Calculated properties

## rutile TiO2 with 1 Zn for Ti and 2 Sb for Ti in 16 formula units, lowest arrangement found, stress-free, space group P1
r2SCAN+rVV10 results
remark: not checked against measurements; the rutile cell can't hold a distortion that may lower it; its symmetry isn't settled
effective coordination number of Sb: 6
largest displacement of Sb from its ideal site: 0.05 Å
mean bond length of Zn: 2.045 Å
shortest bond of Zn: 2.038 Å
effective coordination number of Zn: 6
largest displacement of Zn from its ideal site: 0.02 Å